Computed values

Task: estimate the r2SCAN+rVV10 result for rs-GaN with 4.17 cation% Li and 4.17 cation% P (σ = 0, single SQS configuration, Ga44Li2P2N48) (remark: not checked against measurements).
Answer: a lattice parameter 4.212 Å